Formula, Symmetry, System, Functional, Remark, Substitution energy E_sub [eV]
Mo1 V3 W3, P-1, "Ti-on-Mo substitution (Ti_Mo), 1 in 4", BEEF-vdW, doubtful: it includes the strain energy of another functional's geometry, 0.37
TiSi2, C2/c, "Nb substituting for Ti, 1 in 10", MS-PBEl, doubtful: it includes the strain energy of another functional's geometry, 0.38
ordered In0.2Ga0.8P0.8As0.2, Imm2, "Sn-on-Ga substitution (SnGa) (site 3 of 4), 1 in 12", r2SCAN+SOC, doubtful: it includes the strain energy of another functional's geometry, 1.96
ordered Sn0.125Ge0.4375Si0.4375, Pm, "Pb-on-Sn substitution (PbSn) (next to 3 Ge and 1 Si), 1 in 4", DFT-LDA, doubtful: it includes the strain energy of another functional's geometry, 0.72
ordered Ga0.25Al0.75P0.25As0.75, Amm2, "Sn-on-As substitution (SnAs) (next to 4 Al), 1 in 18", HSE06 hybrid DFT, doubtful: it includes the strain energy of another functional's geometry, 3.22
Al1 C2 Hf1, P4/mmm, "Sn-on-Al substitution (SnAl), 1 in 8", HSE06 hybrid DFT, -, 1.37
L10 VRh, -, "Fe-on-vanadium substitution (Fe_V), 1 in 16", r2SCAN meta-GGA, doubtful: it includes the strain energy of another functional's geometry, 0.56
Cu4 Mg3 Zr1, R-3m, "Ti-on-Zr substitution (TiZr), 1 in 4", r2SCAN meta-GGA, -, 0.26
N1 Ni2 W3, P4132, "C-on-N substitution (CN), 1 in 4", r2SCAN meta-GGA, -, 0.82
L12 TiAl3, Pm-3m, "Mg-on-Ti substitution (MgTi), 1 in 8", r2SCAN+SOC, -, 1.87
Al1 C2 Ta3, P63/mmc, "Mo-on-Ta substitution (MoTa) (3-fold site), 1 in 24", MACE-MPA-0 (machine-learned potential), -, 0.64
Sn3GeO8, Pmmm, "N substituting for O (site 4 of 4), 1 in 16", SevenNet-0+D3(BJ) (machine-learned potential), -, 4.67
Se3 Ti1, P21/m, "P-on-Se substitution (PSe) (site 3 of 3), 1 in 24", SOGGA, doubtful: it includes the strain energy of another functional's geometry, 1.39
Mo4 Ta2 W3, P-3m1, "Fe-on-Mo substitution (FeMo) (next to 1 Mo, 3 Ta and 4 W), 1 in 16", r2SCAN meta-GGA, doubtful, 1.10
stannite-type Cu2HgGeS4, -, "Mn-on-Cu substitution (MnCu), 1 in 8", DFT (PBEsol), -, 0.53
Li1 Na2 S4 Ta1, P-42m, "Zr-on-Ta substitution (ZrTa), 1 in 4", r2SCAN meta-GGA, -, 1.11
Al2 In5 Sb7, Cm, "Hg-on-Al substitution (HgAl) (site 1 of 2), 1 in 6", r2SCAN+D3(BJ), -, 0.88
Al1 Pt3, P4/mbm, "Ca-on-Pt substitution (CaPt) (site 3 of 3), 1 in 24", r2SCAN meta-GGA, doubtful: a label or description may not fit the structure that was computed, -0.26
LiNbO2, P63/mmc, "Ca substituting for Nb, 1 in 8", MACE-MPA-0 (machine-learned potential), -, 0.39
cubic TiS2, Fd-3m, "Si-on-Ti substitution (SiTi), 1 in 16", HSE06 hybrid DFT, -, 3.02
alpha-Sn, Fd-3m, "Cu substituting for Sn, 1 in 32", MACE-MPA-0 (machine-learned potential), -, 0.70
Hf1 Se3 Te3 Zr2, -, "As-on-Te substitution (AsTe) (site 3 of 3) in a sheet, 1 in 9", vdW-DF3-opt2, doubtful: it includes the strain energy of another functional's geometry, 0.72
Ge1 Hf2, I4/mcm, "Mg-on-Hf substitution (MgHf), 1 in 16", optB88-vdW, doubtful: it includes the strain energy of another functional's geometry, 1.80
Ga1 Hf5 Sb3, P63/mcm, "Ge-on-Ga substitution (GeGa), 1 in 4", OFR2, doubtful: it includes the strain energy of another functional's geometry, -0.22